First-principles data

SnAs (I4mm), (100) surface, 9.9 Å film by HSE06 hybrid DFT → vacuum work function 4.91 eV
NbFeSe2 (P2_1/c), 2D slab, 2 layers by rVV10 → vacuum work function 4.75 eV
AuSnBi2(100) slab (Pmmn), 7.8 Å film by optB88-vdW → vacuum work function 4.39 eV
Mg5Y(10-10) slab (R32), 8.0 Å film by r2SCAN meta-GGA → vacuum work function 3.31 eV
Nb3Br8, neutral missing Br atom (site 2 of 4) in a sheet, 33-atom cell by r2SCAN meta-GGA (remark: doubtful) → vacuum work function 4.54 eV
WMo2Si6(010) slab (Fmmm), 7.8 Å film by DFT (PBEsol) → vacuum work function 4.49 eV
Ta3NbV(100) slab (C2/m), 6.6 Å film by r2SCAN+SOC → vacuum work function 3.73 eV
CoAgCu4(110) slab (P4mm), 7.3 Å film by DFT (PBEsol) → vacuum work function 4.59 eV
AuBi2Sb(10-10) slab (R-3m), 11.2 Å film by DFT-LDA → vacuum work function 4.47 eV
LaPtAs, slab model of the (110) surface, about 7 Å thick (on the ordered crystal's own axes), with Eu for the outermost La by r2SCAN meta-GGA → vacuum work function 3.70 eV
SrAu2ZnSn(100) slab (I-4m2), 11.0 Å film by DFT-LDA → vacuum work function 4.09 eV
V7Co6(10-11) slab (R-3m), 8.0 Å film by HSE06 hybrid DFT → vacuum work function 4.22 eV
GeTiTe3, 2D slab by DFT (PBEsol) → vacuum work function 4.51 eV
Ca5Au4Ge(110) slab (P4/mmm), 5.0 Å film by HSE06 hybrid DFT (remark: doubtful) → vacuum work function 2.61 eV
MoVC2 (P-3m1), (10-10) surface, 5.0 Å film by r2SCAN meta-GGA → vacuum work function 4.40 eV
L12 YbTl3(111) slab, 10.9 Å film by DFT (PBEsol) → vacuum work function 3.68 eV
SrMgAg5(100) slab (I-4m2), 3.6 Å film by r2SCAN meta-GGA → vacuum work function 4.16 eV
YPdGe2(001) slab (Cmcm), 6.4 Å film by mBEEF → vacuum work function 4.13 eV
Sr6Sb3O2, slab model of the (101) surface, about 15 Å thick (on the ordered crystal's own axes) by vdW-DF2 (remark: doubtful) → vacuum work function 2.71 eV
Fe3Pt(100) slab (I4/mmm), 3.7 Å film by DFT (PBEsol) → vacuum work function 4.78 eV
Ti2Pt3(010) slab (Cmcm), 7.1 Å film by r2SCAN meta-GGA → vacuum work function 4.51 eV
Co2Pt2NiAl, slab model of the (110) surface, about 8 Å thick, with B for the outermost Al by DFT (PBEsol) → vacuum work function 5.15 eV
Ta5Mo2, slab model of the (001) surface, about 14 Å thick ({310} on the underlying cubic axes), with V for the outermost Ta by r2SCAN meta-GGA → vacuum work function 3.83 eV
Sc2TiB6(10-10) slab (P6/mmm), 4.6 Å film by TM → vacuum work function 3.99 eV
Pd2Ni6N, slab model of the (111) surface, about 8 Å thick (on the ordered crystal's own axes), with V for the outermost Ni by DFT-LDA → vacuum work function 4.90 eV
Ni5Al3(100) slab (Pbam), 12.4 Å film by r2SCAN meta-GGA → vacuum work function 4.44 eV
NiSe(100) slab (P4_2/mnm), 9.6 Å film by r2SCAN meta-GGA → vacuum work function 5.48 eV
PuAl4(100) slab (Imma), 4.4 Å film by r2SCAN meta-GGA (remark: not the ground state) → vacuum work function 3.64 eV
TiV2(10-10) slab (P6_3/mmc), 8.7 Å film by r2SCAN meta-GGA → vacuum work function 4.00 eV
Ta5Mo4Ni(110) slab (P4/mmm), 6.8 Å film by BEEF-vdW → vacuum work function 4.91 eV
MnAu4Ag(101) slab (P4/mmm), 9.4 Å film by HSE06 hybrid DFT (remark: not the ground state) → vacuum work function 4.56 eV
Nb2Cu3Al (P63/mmc), (10-10) surface, 4.3 Å film by DFT (PBEsol) → vacuum work function 4.05 eV